formula & symmetry & case & functional & remark & result \\
\hline
LaPtAlSi2 & I4mm & neutral La vacancy, 45-atom cell & r²SCAN & - & average outward displacement of the defect's nearest neighbors -0.048 Å; maximum displacement of a host atom from its unrelaxed position 0.209 Å \\
intermetallic FeAuZn & No. 129 & (100) slab, 11.8 Å thick & HSE06 & - & computed bandgap energy 0.00 eV \\
barium silver oxide Ba$_2$AgO$_4$ & No. 139 & (100) slab, 10.3 Å thick & LDA & - & electron work function 4.65 eV \\
cesium fluorosilicate & No. 225 & In incorporated on the Si sublattice, 1 of 4 replaced & BEEF-vdW & - & net spin magnetic moment per cell 0.997 Bohr magnetons; maximum atom-resolved spin moment 0.107 Bohr magnetons \\
zirconium tetrafluoride & No. 68 & isolated sheet, number of layers: 3 & rVV10 & - & computed bandgap energy 5.47 eV \\
MgYPd & P-62m & - & r2SCAN+D3(BJ)-ATM & - & atomic volume 21.4 Å³/atom \\
intermetallic Sr$_3$Ga$_3$Al$_2$ & No. 11 & neutral antisite Ga on the Al sublattice, 32-atom cell, μ$_i$ = μ$_i$(pure element) & PBEsol & - & formation energy E$_f$ -0.31 eV \\
ordered Mg$_{0.5}$Zn$_{0.5}$Te$_{0.125}$Se$_{0.875}$ & No. 6 & - & r²SCAN & - & heat of formation -1.11 eV atom⁻¹ \\
antiperovskite Ca$_3$SnO & No. 221 & Ge incorporated on the Sn sublattice, 1 of 8 replaced & r²SCAN & - & substitution energy 0.38 eV \\
BaAs$_2$P & No. 12 & - & PET-OMat-S (machine-learned potential) & without LO-TO splitting & highest phonon wavenumber at q = 0 (without LO–TO splitting) 408 cm⁻¹ \\
tantalum niobium tungsten silicide TaNb$_2$W$_2$Si$_{10}$ & No. 69 & - & vdW-DF-cx & doubtful: it includes the strain energy of another functional's geometry & heat of formation -0.45 eV atom⁻¹ \\
uranium nitride chloride & No. 129 & Ta incorporated on the U sublattice, 1 of 8 replaced & MVS & doubtful & density of states within about 0.4 eV of the Fermi energy 0.108 states/eV per atom; near-E$_F$ spin polarization 99.99 % \\
Ti$_3$C$_2$N & No. 71 & (010) slab, 6.4 Å thick & r²SCAN & - & density of states within about 0.2 eV of the Fermi energy 0.258 states/eV per atom \\
VAlF5 & Immm & - & GAM & doubtful: it includes the strain energy of another functional's geometry & heat of formation -3.01 eV atom⁻¹ \\
Li$_4$Sn$_2$S$_5$O & No. 8 & - & MACE-MPA-0+D3(BJ) (machine-learned potential) & - & shear sound speed (polycrystalline) 2.295 km/s; θ$_D$^el 284.1 K \\
Ga$_2$NP & No. 8 & (010) slab, 7.0 Å thick & PBEsol & - & computed bandgap energy 0.77 eV \\
intermetallic CaMgAg$_4$ & No. 216 & Li incorporated on the Mg sublattice, 1 of 4 replaced & MS-B86bl & - & substitution energy 0.05 eV \\
WSSe & No. 6 & isolated sheet, number of layers: 2 & rVV10 & doubtful & ionization potential 5.25 eV \\
intermetallic V$_8$Sn & No. 139 & - & r²SCAN & - & atomic volume 14.2 Å³/atom \\
Nb$_3$Co$_3$GeSi$_2$ & No. 174 & Ga incorporated on the Si sublattice (next to 3 Co and 6 Nb), 25% Ga substitution & PBEsol & - & a-axis lattice constant 6.193 Å; lattice parameter c 3.644 Å; average nearest-neighbor distance at the 9-coordinate dopant site 2.547 Å; atomic volume change ΔΩ/Ω$_0$ 0.914 % \\
BeHg3TeS3 & Amm2 & - & r²SCAN & - & crystallographic density D$_x$ 6.926 g/cm^3; average nearest-neighbor distance 2.377 Å; a-axis lattice constant 4.174 Å; lattice constant b 8.175 Å; lattice parameter c 11.73 Å; average nearest-neighbor distance around Te (CN = 4) 2.649 Å \\
Ta$_2$AlC MAX phase & No. 194 & Au incorporated on the Al sublattice, 1 of 8 replaced & N12 & - & density of states within about 0.4 eV of the Fermi energy 0.356 states/eV per atom \\
HgZn$_2$SSe$_2$ & No. 119 & neutral native S interstitial, periodic cell with 30 atoms & HSE12 & - & computed largest gap near E$_F$ 1.897 eV; computed highest occupied to lowest unoccupied eigenvalue gap 1.897 eV \\
Sc$_4$GeTe$_3$ & No. 65 & I incorporated on the Te sublattice (site 2 of 2), 1 of 12 replaced & PBEsol & - & substitution energy 0.88 eV \\
ordered MoS$_{1.75}$Te$_{0.25}$ & No. 8 & neutral Mo vacancy (site 2 of 4), 24-atom cell, μ$_i$ = μ$_i$(pure element) & rev-vdW-DF2 & - & formation energy E$_f$ 5.01 eV \\
intermetallic Zr$_2$Pd$_3$NiAl$_2$ & No. 156 & (11$\bar{2}$0) slab, 4.2 Å thick & r²SCAN & - & electron work function 4.34 eV \\
ordered Cs$_{0.5}$Rb$_{0.5}$TlI$_2$ & No. 10 & Pb incorporated on the Tl sublattice (site 1 of 2), 1 of 8 replaced & HSE06 & - & computed largest gap near E$_F$ 2.304 eV; computed highest occupied to lowest unoccupied eigenvalue gap 1.221 eV; net spin magnetic moment per cell 1 Bohr magnetons; maximum atom-resolved spin moment 0.504 Bohr magnetons \\
CsScS2 & P63/mmc & (11-20) surface, 7.7 Å film & HISS & - & ionization potential 5.03 eV \\
intermetallic Ti$_8$Cd$_2$CuAg & No. 25 & - & PET-OMat-S (machine-learned potential) & doubtful: it relaxed to a cell whose proportions differ from the given one's by over 8% & atomic volume 17.4 Å³/atom \\
palladium copper antimonide PdCu$_4$Sb & No. 216 & neutral antisite Pd on the Sb sublattice, 24-atom cell, μ$_i$ = μ$_i$(pure element) & r²SCAN & - & formation energy E$_f$ -0.04 eV \\
Ru2Co3 & Immm & - & r²SCAN & - & atomic volume 12.2 Å³/atom \\
intermetallic PtPd$_3$ & No. 187 & (11$\bar{2}$0) slab, 6.8 Å thick & PBEsol & - & density of states within about 0.2 eV of the Fermi energy 1.972 states/eV per atom \\